Computed values

low-density a-InGaZnO₄ (ρ = 4.75 g/cm³), Ga atom (bonded to 4 O; 3.93 Å from the defect) at an O vacancy (charge +2; the missing O was bonded to 1 In, 1 Ga and 1 Zn; nearest metals In at 2.3 Å, Zn at 2.4 Å, Ga at 2.7 Å, Zn at 2.9 Å and Zn at 3.5 Å) by r²SCAN (remark: not checked against measurements; a learned potential made the glass; includes a lasting rearrangement of the glass; without the cell's charged background, about 0.2 eV higher per unit of positive charge; with the core hole its sign may differ) → initial-state Ga 1s binding-energy shift (relative to its element's mean in the defect-free film) 0.06 eV, initial-state Ga 1s binding-energy shift (relative to the same atom without the defect) 0.27 eV